At the r2SCAN meta-GGA level, migration of the copper interstitial in bixbyite Sc₂O₃ (path: the lowest for long-range travel, charge +2) (remark: a rival form or path lies close; the supercell may bias an open shell's anisotropy; not checked against measurements) shows an energy barrier to migration with the cell volume changed hydrostatically by -1.5% of 0.772 eV, an energy barrier to migration with the cell volume changed hydrostatically by +1.5% of 0.707 eV, a migration energy at +2% biaxial strain in the (001) plane for the most favorable orientation of 0.568 eV, a migration energy at -1% strain under uniaxial stress along [110], most favorable orientation of 0.730 eV and a migration energy at +1% strain under uniaxial stress along [110], most favorable orientation of 0.692 eV. At the r2SCAN meta-GGA level, gallium-vacancy-assisted migration of gallium-site zinc in cubic GaAs (path: the lowest for long-range travel, charge -4) (remark: the pair may not be bound; a rival form or path lies close; this method missed its lab check) shows an energy barrier to migration with the cell volume changed hydrostatically by -1.5% of 2.021 eV, an energy barrier to migration with the cell volume changed hydrostatically by +1.5% of 2.017 eV, a migration energy at -2% biaxial strain in the (001) plane for the most favorable orientation of 1.856 eV, a migration energy at +2% biaxial strain in the (001) plane for the most favorable orientation of 1.875 eV, a migration energy at -1% strain under uniaxial stress along [110], most favorable orientation of 1.962 eV and a migration energy at +1% strain under uniaxial stress along [110], most favorable orientation of 1.987 eV. According to r2SCAN meta-GGA, Te migration by the vacancy mechanism in 3C-SiC (F-43m) (path: the lowest for long-range travel, on Si's site, paired with a vacancy of Si, charge +1) (remark: a rival form or path lies close; not checked against measurements) has an energy barrier to migration with the cell volume changed hydrostatically by -1.5% of 5.922 eV, an energy barrier to migration with the cell volume changed hydrostatically by +1.5% of 5.387 eV, a migration energy at -1% strain under uniaxial stress along [110], most favorable orientation of 5.760 eV and a migration energy at +1% strain under uniaxial stress along [110], most favorable orientation of 5.571 eV. According to r2SCAN meta-GGA, Cl migration by the vacancy mechanism in rutile GeO2 (P42/mnm) (path: the lowest for long-range travel, on O's site, paired with a vacancy of O, charge +3) (remark: the pair may not be bound; a rival form or path lies close; not checked against measurements) has an energy barrier to migration with the cell volume changed hydrostatically by -1.5% of 1.879 eV, an energy barrier to migration with the cell volume changed hydrostatically by +1.5% of 1.795 eV, a migration energy at -2% biaxial strain in the (001) plane of 1.850 eV, a migration energy at +2% biaxial strain in the (001) plane of 1.786 eV, a migration energy at -1% strain under uniaxial stress along [100], most favorable orientation of 1.814 eV and a migration energy at +1% strain under uniaxial stress along [100], most favorable orientation of 1.805 eV. According to r2SCAN meta-GGA, migration of the beryllium interstitial in periclase (MgO) (path: the lowest for long-range travel, charge +2) (remark: not checked against measurements) has an energy barrier to migration with the cell volume changed hydrostatically by -1.5% of 2.355 eV, an energy barrier to migration with the cell volume changed hydrostatically by +1.5% of 2.204 eV, a migration energy at -2% biaxial strain in the (001) plane for the most favorable orientation of 2.214 eV, a migration energy at +2% biaxial strain in the (001) plane for the most favorable orientation of 1.809 eV, a migration energy at -1% strain under uniaxial stress along [110], most favorable orientation of 2.268 eV and a migration energy at +1% strain under uniaxial stress along [110], most favorable orientation of 2.090 eV. At the RPBE level, nickel-vacancy-assisted migration of nickel-site chromium in fcc Ni (path: the lowest for long-range travel) (remark: a rival form or path lies close; this method missed its lab check) shows an energy barrier to migration with the cell volume changed hydrostatically by -1.5% of 1.040 eV, an energy barrier to migration with the cell volume changed hydrostatically by +1.5% of 0.977 eV, a migration energy at -2% biaxial strain in the (111) plane for the most favorable orientation of 1.048 eV, a migration energy at +2% biaxial strain in the (111) plane for the most favorable orientation of 0.947 eV, a migration energy at -1% strain under uniaxial stress along [100], most favorable orientation of 0.976 eV and a migration energy at +1% strain under uniaxial stress along [100], most favorable orientation of 0.938 eV. At the GGA-PBEsol level, zirconium-vacancy-assisted migration of zirconium-site silver in rock-salt ZrN (Fm-3m, #225) (path: the lowest for long-range travel) (remark: a rival form or path lies close; not checked against measurements) shows an energy barrier to migration with the cell volume changed hydrostatically by -1.5% of 3.578 eV, an energy barrier to migration with the cell volume changed hydrostatically by +1.5% of 3.233 eV, a migration energy at +2% biaxial strain in the (001) plane for the most favorable orientation of 3.047 eV and a migration energy at +1% strain under uniaxial stress along [100], most favorable orientation of 3.324 eV. According to r2SCAN meta-GGA, migration of the ruthenium interstitial in rutile SnO₂ (path: the lowest for long-range travel, charge +2) (remark: a change of spin could lower the barrier; a rival form or path lies close; the supercell may bias an open shell's anisotropy; not checked against measurements) has an energy barrier to migration with the cell volume changed hydrostatically by -1.5% of 1.845 eV, an energy barrier to migration with the cell volume changed hydrostatically by +1.5% of 1.707 eV, a migration energy at -2% biaxial strain in the (001) plane of 1.511 eV, a migration energy at +2% biaxial strain in the (001) plane of 2.123 eV, a migration energy at -1% strain under uniaxial stress along [100], most favorable orientation of 1.850 eV and a migration energy at +1% strain under uniaxial stress along [100], most favorable orientation of 1.911 eV. At the r2SCAN meta-GGA level, Mn migration by the interstitial mechanism in ZrSiO4 (I41/amd) (path: the lowest for long-range travel along one line, charge 0) (remark: the supercell may bias an open shell's anisotropy; an unconfirmed saddle; not checked against measurements) shows an energy barrier to migration with the cell volume changed hydrostatically by -1.5% of 0.075 eV, an energy barrier to migration with the cell volume changed hydrostatically by +1.5% of 0.106 eV, a migration energy at -2% biaxial strain in the (001) plane of 0.048 eV, a migration energy at +2% biaxial strain in the (001) plane of 0.120 eV, a migration energy at -1% strain under uniaxial stress along [100], most favorable orientation of 0.086 eV and a migration energy at +1% strain under uniaxial stress along [100], most favorable orientation of 0.105 eV. At the r2SCAN meta-GGA level, migration of the aluminum interstitial in Si₂N₂O (Cmc2₁, #36) (path: the lowest for long-range travel along one line, charge +3) (remark: not checked against measurements) shows an energy barrier to migration with the cell volume changed hydrostatically by -1.5% of 1.038 eV, an energy barrier to migration with the cell volume changed hydrostatically by +1.5% of 0.632 eV, a migration energy at -2% biaxial strain in the (001) plane of 1.295 eV, an activation energy for migration with uniaxial stress along [100] giving -1% strain of 0.761 eV and an activation energy for migration with uniaxial stress along [100] giving +1% strain of 0.891 eV. According to r2SCAN meta-GGA, migration of the argon interstitial in bromellite (BeO) (path: the lowest for long-range travel, charge 0) (remark: a rival form or path lies close; not checked against measurements) has an energy barrier to migration with the cell volume changed hydrostatically by -1.5% of 1.240 eV, an energy barrier to migration with the cell volume changed hydrostatically by +1.5% of 1.269 eV, a migration energy at -2% biaxial strain in the (001) plane of 1.854 eV, a migration energy at +2% biaxial strain in the (001) plane of 0.738 eV, a migration energy at -1% strain under uniaxial stress along [100], most favorable orientation of 1.251 eV and a migration energy at +1% strain under uniaxial stress along [100], most favorable orientation of 1.099 eV. According to GGA-PBEsol, niobium-vacancy-assisted migration of niobium-site magnesium in bcc Nb (path: the lowest for long-range travel) (remark: this method makes the host too soft in shear; a rival form or path lies close; this method missed its lab check) has an energy barrier to migration with the cell volume changed hydrostatically by -1.5% of 0.606 eV, an energy barrier to migration with the cell volume changed hydrostatically by +1.5% of 0.615 eV, a migration energy at -2% biaxial strain in the (110) plane for the most favorable orientation of 0.553 eV, a migration energy at +2% biaxial strain in the (110) plane for the most favorable orientation of 0.554 eV, a migration energy at -1% strain under uniaxial stress along [100], most favorable orientation of 0.598 eV and a migration energy at +1% strain under uniaxial stress along [100], most favorable orientation of 0.592 eV. According to GGA-PBEsol, tungsten-vacancy-assisted migration of tungsten-site zirconium in body-centered cubic W (path: the lowest for long-range travel) (remark: this method missed its lab check) has an energy barrier to migration with the cell volume changed hydrostatically by -1.5% of 1.785 eV, an energy barrier to migration with the cell volume changed hydrostatically by +1.5% of 1.748 eV, a migration energy at -2% biaxial strain in the (110) plane for the most favorable orientation of 1.706 eV, a migration energy at +2% biaxial strain in the (110) plane for the most favorable orientation of 1.703 eV, a migration energy at -1% strain under uniaxial stress along [100], most favorable orientation of 1.756 eV and a migration energy at +1% strain under uniaxial stress along [100], most favorable orientation of 1.750 eV.